{"formula": "Ti-Rh compound TiRh2", "case": "film, in (010) orientation,, ~8 Å thick", "xc": "HISS", "electronic density of states near the Fermi level (within about 0.2 eV) [states/eV per atom]": 0.430}
{"formula": "Ca4 Ge1 O8 Si1", "sg": "#65", "xc": "rigid-ion Morse (force field)", "cell volume per atom [Å3/atom]": 11.4}
{"formula": "Bi1 P1 Te1", "sg": "#62", "xc": "BEEF-vdW", "calculated band gap Eg [eV]": 0.00}
{"formula": "scandium palladium arsenide (ScPd4As2)", "sg": "#136", "case": "(001) surface, 6.0 Å thick", "xc": "LDA", "electronic density of states near the Fermi level (within about 0.2 eV) [states/eV per atom]": 0.656}
{"formula": "V4AuC2S", "sg": "P-6m2", "case": "Ti substituting for V (site 2 of 2), 1 in 16", "xc": "PBEsol", "electronic density of states near the Fermi level (within about 0.4 eV) [states/eV per atom]": 0.630}
{"formula": "C1 N1", "sg": "#58", "case": "Cl_N defect, 1/16 substitution", "xc": "PBEsol", "calculated largest gap near EF [eV]": 0.722, "calculated ε(lowest unoccupied) − ε(highest occupied) [eV]": 0.722}
{"formula": "francium niobium bromide (Fr2NbBr6)", "sg": "#225", "case": "(110) surface, 7.6 Å thick", "xc": "HSE06", "electronic density of states near the Fermi level (within about 0.2 eV) [states/eV per atom]": 0.585}
{"formula": "tantalum vanadium silicide (Ta4V2Si5)", "sg": "#15", "case": "Ge_Si defect (next to 3 Si, 5 Ta and 2 V), 1/20 substitution", "xc": "PBEsol", "substitution energy E_sub [eV]": 0.56}
{"formula": "Y2O3 (yttrium oxide)", "sg": "#12", "xc": "MS-PBEl", "average electron effective mass [m_e]": 0.80}
{"formula": "Y-Au-Sn compound Y2Au2Sn", "sg": "#136", "case": "(101) surface, 10.7 Å thick", "xc": "PBEsol", "surface formation energy [J/m^2]": 1.11}
{"formula": "La-Ir-Ni compound LaIrNi2", "sg": "#160", "case": "Mn_Ir defect, 1/8 substitution", "xc": "r2SCAN", "electronic density of states near the Fermi level (within about 0.4 eV) [states/eV per atom]": 0.737, "spin polarisation of the electronic states near the Fermi level [%]": -0.88, "net spin magnetisation per cell [Bohr magnetons]": 3.063, "max. atomic spin moment ms [Bohr magnetons]": 3.575}
{"formula": "PbSnO3", "sg": "C2/m", "case": "(100) surface, 12.6 Å film", "xc": "PBEsol", "surface formation energy [J/m^2]": 0.34}
{"formula": "Ti-In compound TiIn3", "sg": "#139", "case": "(100) surface, 8.3 Å thick", "xc": "LDA", "electronic density of states near the Fermi level (within about 0.2 eV) [states/eV per atom]": 1.079}
{"formula": "Ca-Rh-Al compound Ca2RhAl3", "sg": "#194", "xc": "PET-OMat-S (machine-learned potential)", "E_f [eV/atom]": -0.57}
{"formula": "hafnium tantalum niobium carbide (Hf3Ta4NbC8)", "sg": "#8", "case": "neutral V_Ta defect (site 4 of 4), 48-atom supercell", "xc": "r2SCAN", "avg. 1NN radial relaxation around the defect (+ outward, − inward) [angstrom]": 0.045, "largest atomic shift in the host crystal [angstrom]": 0.084}
{"formula": "Cd3 Hg6 S4 Te6 Zn1", "sg": "#6", "xc": "HSE06", "calculated band gap Eg [eV]": 0.00}
{"formula": "cadmium mercury zinc selenide (CdHgZn6Se8)", "sg": "#8", "xc": "HSE06", "calculated band gap Eg [eV]": 1.55}
{"formula": "Pt-Au compound PtAu", "sg": "#194", "case": "(10-10) surface, 7.3 Å thick", "xc": "HSE06", "remark": "doubtful", "electronic density of states near the Fermi level (within about 0.4 eV) [states/eV per atom]": 0.626}
{"formula": "SrSeO3 (strontium selenite)", "sg": "#11", "case": "(100) surface, 8.4 Å thick", "xc": "HSE06", "electron affinity [eV]": 0.76}
{"formula": "KSrSb", "sg": "P63/mmc", "xc": "SCAN+rVV10", "calculated lowest direct band-gap energy E_dir [eV]": 0.945}
{"formula": "lithium bismuth oxide (Li3BiO4)", "sg": "#13", "case": "neutral V_O defect (5-fold site), 32-atom supercell", "xc": "HSE06@PBE", "calculated largest gap near EF [eV]": 1.711, "calculated ε(lowest unoccupied) − ε(highest occupied) [eV]": 1.711}
{"formula": "U-Pd-In compound UPdIn", "sg": "#189", "xc": "r2SCAN+SOC", "net magnetization [μ_B/atom]": 0.83, "measured": "saturation moment per atom = 0.1 μB (ZrNiAl type, single crystal, square-up +-++- structure below 8.5 K, neutron diffraction)"}
{"formula": "magnesium thallium chloride (MgTl2Cl4)", "sg": "#12", "case": "(100) surface, 11.6 Å thick", "xc": "MS0", "electron affinity [eV]": 2.87}
{"formula": "potassium lithium antimonide (KLi2Sb)", "sg": "#59", "case": "(100) surface, 14.2 Å thick", "xc": "r2SCAN", "surface formation energy [J/m^2]": 0.53}
{"formula": "In3GaAs4", "sg": "Pmm2", "xc": "r2SCAN", "calculated ε(lowest unoccupied) − ε(highest occupied) [eV]": 0.174}
{"formula": "chromium aluminum carbide MAX phase", "sg": "#194", "case": "Ir_Al defect, 1/8 substitution", "xc": "PBEsol", "remark": "doubtful: the cells may be in different spin or electronic states, so their differences needn't come from the stated change", "substitution energy E_sub [eV]": 0.24}
{"formula": "yttrium scandium indium nitride (YSc3In3N7)", "sg": "#8", "xc": "DD-r2SCANH", "calculated largest gap near EF [eV]": 2.613, "calculated ε(lowest unoccupied) − ε(highest occupied) [eV]": 2.613}
{"formula": "Ta2Nb4As3P3", "sg": "Cm", "case": "neutral P-on-As antisite (next to 2 Nb and 4 Ta), 36-atom cell, from the pure elements", "xc": "PET-OMat-S (machine-learned potential)", "E_form [eV]": -0.69}
{"formula": "β-magnesium molybdate", "sg": "#12", "case": "vanadium replacing Mo (site 2 of 2), 1/4 substitution", "xc": "HSE06", "substitution energy E_sub [eV]": 0.87}
{"formula": "Y-Rh-Sn compound YRh2Sn", "sg": "#139", "case": "Al_Sn defect, 1/8 substitution", "xc": "OFR2", "electronic density of states near the Fermi level (within about 0.4 eV) [states/eV per atom]": 0.443}
{"formula": "scandium sulfide (Sc4S)", "sg": "#166", "case": "(10-11) surface, 5.8 Å thick", "xc": "r2SCAN", "mean distance to the closest neighbouring atom [angstrom]": 2.739}
{"formula": "Y-Pd-Ag compound Y2Pd5Ag", "sg": "#139", "case": "neutral Y_Pd defect (next to 8 Pd and 4 Y), 32-atom supercell", "xc": "r2SCAN", "avg. 1NN radial relaxation around the defect (+ outward, − inward) [angstrom]": 0.087, "largest atomic shift in the host crystal [angstrom]": 0.204}